First-principles data

When Li<sub>2</sub>MnCoP<sub>2</sub> [P-4m2] ((001) in-plane biaxial strain of -1%) is calculated with PBE (remark: without LO-TO splitting), the highest zone-center phonon frequency is 418 cm-1. When NiIn3 [Immm] is calculated with PBEsol (remark: without LO-TO splitting), the highest zone-center phonon frequency is 222 cm-1. We ran PBE+D3(BJ) on arsenic(V) fluoride (AsF<sub>5</sub>) [I4/m] (P = 1.5 GPa) (remark: without LO-TO splitting) and found that its highest zone-center phonon frequency is 738 cm-1. When Na<sub>6</sub>ZnCd<sub>2</sub> [C2/m] is calculated with PET-MAD-S 1.6 (machine-learned potential) (remark: without LO-TO splitting), the highest zone-center phonon frequency is 195 cm-1. We ran PBEsol on TiB2 [P6/mmm] (on the lattice of HfB2) (remark: without LO-TO splitting) and found that its highest zone-center phonon frequency is 770 cm-1. When TaWMo<sub>2</sub> [Fm-3m] is calculated with SevenNet-0 (machine-learned potential) (remark: without LO-TO splitting), the highest zone-center phonon frequency is 142 cm-1. We ran MACE-MPA-0 (machine-learned potential) on Pb2SnTiO6 [Pmm2] (remark: without LO-TO splitting) and found that its highest zone-center phonon frequency is 681 cm-1. When NaLiAl<sub>2</sub>O<sub>4</sub> [C2/m] ([001], [010] shear strain component = +3.6%) is calculated with PBEsol (remark: without LO-TO splitting), the highest zone-center phonon frequency is 691 cm-1. When SrAl<sub>2</sub>HfO<sub>6</sub> [P4/mmm] is calculated with SevenNet-l3i5 (machine-learned potential) (remark: without LO-TO splitting), the highest zone-center phonon frequency is 932 cm-1. When NaLiBi<sub>2</sub>O<sub>6</sub> [R3] is calculated with MACE-MPA-0 (machine-learned potential) (remark: without LO-TO splitting), the highest zone-center phonon frequency is 635 cm-1. When a freestanding sheet of niobium(IV) selenide (NbSe<sub>2</sub>) is calculated with PBE (remark: without LO-TO splitting), the highest zone-center phonon frequency is 285 cm-1. We ran PBEsol on alpha′-CoFe ((001) in-plane biaxial strain of -2.4%) (remark: without LO-TO splitting) and found that its highest zone-center phonon frequency is 258 cm-1.